DFT results

When the reaction Si-O + H2O → Si-OH + H-O of one molecule with one Si-O bond in organosilica glass (SiCOH) with Si:CH3 = 3:1 (model composition Si30C10O55H30) (at one Si–O–Si linkage of 124°, 1.64 Å breaking bond selected for a low-energy saddle point, target Si bonded to 3 O and 1 C, leaving O to 2 Si) is calculated with PBE0-D3(BJ) on r2SCAN+rVV10 geometries (remark: barely checked against measurements; the glass is a bond-switching model; probably about 0.2 eV too low, to judge by coupled cluster on molecules), the transition-state energy (relative to the free gas and the empty glass) is 0.66 eV and the activation barrier (from the molecule's lowest state beside the bond) is 1.13 eV.
When the O atom (of those within 4 Å) whose 1s level changes most at an O vacancy (charge +2) in amorphous oxide of Ga and Zn in the atomic ratio 1:1 is calculated with r2SCAN ΔSCF (remark: not checked against measurements; a learned potential made the glass; some sites include a lasting rearrangement of the glass), the scatter (1σ) of the core-level O 1s binding-energy shift (over 8 sites) is 0.73 eV.